First-principles data

We ran DFT-HSE06 on Sc on Hf's site in monoclinic HfO2 in P21/c (charge 0, spin 1/2, about C1 symmetry, nucleus: O with 3 Hf at 2.04 to 2.19 Å, 2.7 Å from the atom with the most spin) (remark: a lower, rearranged state exists) and found that its ¹⁷O principal hyperfine coupling constant (smallest in magnitude) is -0.91 MHz, its ¹⁷O A-tensor eigenvalue of intermediate magnitude is -1.35 MHz, its ¹⁷O A-tensor eigenvalue of largest magnitude is -30.1 MHz and its core-polarisation term of the isotropic ¹⁷O HFCC is 8.08 MHz.